Computed values

Compound, Symmetry, Functional, Formation enthalpy [eV per atom], experimental value
monoclinic CuNi7Si4, #6, DFT-r2SCAN, -0.47, -
tetragonal SnHg2Ag2NbZr14, #84, r²SCAN+rVV10, -0.17, -
monoclinic PtGe2O6, #14, DFT-r2SCAN, -1.42, -
orthorhombic AgThCsPo3, #65, r²SCAN+rVV10, -0.95, -
monoclinic SnCd8Mg7Si16P32, #3, HSEsol, -0.34, -
monoclinic GdKI4, #10, DFT-HSE06, -1.58, -
hexagonal DyO3H3, -, r²SCAN+rVV10, -2.17, -
Sr3NiAs2S2, Cmcm, DFT-r2SCAN, -1.40, -
Zn2GaPN4, Pm, DFT-r2SCAN, -0.59, -
orthorhombic PbO2, #62, DFT-r2SCAN, -0.87, "PbO2 (tetragonal, P42/mnm): formation enthalpy = -274.5 kJ/mol, or -0.9483 eV/atom (298 K)"
orthorhombic GdLiSiO4, #62, DFT-r2SCAN, -3.19, -
triclinic Ti14Mg5Li3Si2O32, #1, r²SCAN+U, -3.07, -